At the GFN1-xTB (tight binding) level, WZrSe4 (P-6m2, #187) shows a lowest optical phonon at the zone centre (negative if imaginary) of 16.95 cm⁻¹.

At the PBE+D3 level, Sb2Se2Te (R-3m, #166) (+3% biaxial strain in the (0001) plane, other dimensions held) shows a lowest optical phonon at the zone centre (negative if imaginary) of 45.12 cm⁻¹.

At the PBE+D3(BJ) level, In2Ga2SSe3 (P3m1) (-3% uniaxial strain along [11-20]) shows a lowest optical phonon at the zone centre (negative if imaginary) of 16.38 cm⁻¹.

At the MACE-MPA-0 (machine-learned potential) level, Mn2CuCoGe2 (P-6m2, #187) shows a lowest optical phonon at the zone centre (negative if imaginary) of 33.15 cm⁻¹.

At the MACE-MPA-0 (machine-learned potential) level, In3O4Br (P4/mmm, #123) shows a lowest optical phonon at the zone centre (negative if imaginary) of -74.75 cm⁻¹.

At the Stillinger-Weber (force field) level, hexagonal cadmium telluride (at 1 GPa) shows a lowest optical phonon at the zone centre (negative if imaginary) of 53.59 cm⁻¹.

At the SevenNet-l3i5 (machine-learned potential) level, ordered PbZr0.5Hf0.5O3 (Amm2, #38) shows a lowest optical phonon at the zone centre (negative if imaginary) of -62.81 cm⁻¹.

According to DFT (LDA), cubic strontium titanate (Pm-3m, #221) (remark: doubtful) has a lowest optical phonon at the zone centre (negative if imaginary) of 52.01 cm⁻¹.

According to PET-OMat-S (machine-learned potential), cubic antiperovskite Ca3SbN (+2% uniaxial strain along [110], other dimensions held) has a lowest optical phonon at the zone centre (negative if imaginary) of 94.15 cm⁻¹.

According to PET-MAD-S 1.6+D3(BJ) (machine-learned potential), LiBiTeO6 (Imma, #74) has a lowest optical phonon at the zone centre (negative if imaginary) of -218.4 cm⁻¹.

According to SevenNet-l3i5 (machine-learned potential), W2MoO9 (P-3m1, #164) has a lowest optical phonon at the zone centre (negative if imaginary) of -196.8 cm⁻¹.

According to DFT-PBEsol, Mg3CdS4 (P-43m) (-1.5% biaxial strain in the (111) plane) has a lowest optical phonon at the zone centre (negative if imaginary) of 76.15 cm⁻¹, a mean electronic relative permittivity of 4.572, a long-wavelength refractive index (mean over directions) of 2.138 and a birefringence (extraordinary less ordinary index) of 0.011.

According to PBE+D3, CsAgF2 (P4/mmm) has a lowest optical phonon at the zone centre (negative if imaginary) of -132.5 cm⁻¹.

At the DFT (LDA) level, boron nitride (BN) (Fmm2, #42) (at 3 GPa) shows a lowest optical phonon at the zone centre (negative if imaginary) of 737.0 cm⁻¹.

According to MACE-MPA-0 (machine-learned potential), Nd2TiAlO6 (P4/mmm) (remark: not the ground state) has a lowest optical phonon at the zone centre (negative if imaginary) of 11.32 cm⁻¹.

According to MACE-MPA-0 (machine-learned potential), GeSc2Te4 (I-4m2) has a lowest optical phonon at the zone centre (negative if imaginary) of -42.93 cm⁻¹.